First-principles data

Task: estimate the r2SCAN result for Pb3CdSeTe3(010) (Cm) (8.8 Å slab).
Answer: electron affinity χ 4.0 eV

Task: estimate the LDA result for VMo3(110) (Fm-3m) (8.7 Å slab) (remark: doubtful).
Answer: density of electronic states g(E) within roughly 0.2 eV on either side of the Fermi level 0.818 states/eV per atom

Task: estimate the PBEsol result for ordered Sr0.5Ca0.5Ni2F6 (C2/m).
Answer: maximum local spin moment 1.693 μ_B, median energy of optical excitations 11.31 eV and mixing energy relative to SrNi2F6 and CaNi2F6 in the P-31m structure 5.142 meV/atom

Q: What does HSE06 give for ordered Ca3Ga0.5Al0.5(100) (I4/mmm) (10.5 Å slab)?
A: The calculated energy band gap is 0.0 eV.

Task: estimate the r2SCAN result for La2PdAl6(10-10) (P-3m1) (5.2 Å slab) (remark: doubtful).
Answer: density of electronic states g(E) within roughly 0.2 eV on either side of the Fermi level 0.513 states/eV per atom

Task: estimate the r2SCAN+D4 result for neutral antisite sulfur on the thorium sublattice in Cs2BaThS4 (P2/m) (32-atom supercell, referenced to the pure elements).
Answer: formation energy E_f 9.3 eV

Task: estimate the r2SCAN result for a neutral missing hafnium atom in Hf3Ti2Pt3 (P63/mcm) (32 atoms/cell).
Answer: density of electronic states g(E) within roughly 0.4 eV on either side of the Fermi level 0.889 states/eV per atom

Q: What does PBEsol give for a neutral interstitial helium atom in CaBi2SnO6 (R3) (40-atom supercell, referenced to the pure elements)?
A: The formation energy E_f is 0.8 eV.

When Co2MnGa (Fm-3m) is measured, the ordered moment is 3 μB (L21, for Mn).
Task: estimate the BEEF-vdW result for Heusler Co2MnGa (Fm-3m).
Answer: density of electronic states g(E) within roughly 0.4 eV on either side of the Fermi level 0.801 states/eV per atom, spin polarization near the Fermi level 40.08 % and maximum local spin moment 2.796 μ_B

Task: estimate the HSE06 result for hafnium-site zirconium in Hf2CSn (R-3m) (1 in every 14 substituted).
Answer: density of electronic states g(E) within roughly 0.4 eV on either side of the Fermi level 0.378 states/eV per atom

Q: What does PBEsol give for Co3Cu2(10-11) (R-3m) (8.5 Å slab)?
A: The specific surface energy is 2.5 J/m2.

Task: estimate the rVV10 result for the (100) surface of CaRh2Si2 (I4/mmm) (4.0 Å film).
Answer: specific surface energy 1.7 J/m2